Calculated properties

According to HSE06 on r2SCAN geometries, an O atom (bonded to 2 In and 2 Zn; 2.98 Å from the defect) at interstitial H (charge -1; as H on metal; nearest metals In at 1.9 Å, Zn at 2.1 Å, Ga at 2.1 Å, Zn at 2.3 Å and In at 3.1 Å) in amorphous InGaZnO4 (a-InGaZnO4) (remark: such values missed their lab check; a learned potential made the glass; usually not the lowest form at this charge) has a C_Q(¹⁷O) of 1.99 MHz.